First-principles data

BEEF-vdW gives ZrNi4Cd (#216) a mean atomic volume of 14 Å³ per atom.